Computed values

A surface Hf atom (bonded to 6 O, and to O of the adsorbate; 3.0 Å below the adsorbate-free surface's top heavy atom) beside the adsorbed product of the step O-H* + Ti(OiPr)4 → O-Ti(OiPr)3* + iPrOH on amorphous HfO2 with 6.7 OH groups/nm² (0.84 nm⁻² coverage) was studied in HSE06 ΔSCF on r2SCAN+rVV10 geometries (remark: its lab check passed, but had no case like this; one small patch, and a learned potential made the glass; the product may have lower forms; less sure for a transition metal in a compound), where its Hf 4f7/2 BE shift from the substrate signal equals 0.51 eV.